Y at the Al position (Y$_{Al}$) in sapphire (Al$_2$O$_3$) (charge state +1, total spin 1/2, approximate point group C1) was studied in DD-PBE0 on HSE06 geometries, where its net unpaired spin on all aluminum atoms combined equals -0.02 electrons, its net unpaired spin on all oxygen atoms combined equals 1.02 electrons and its net unpaired spin on all yttrium atoms combined equals 0.01 electrons.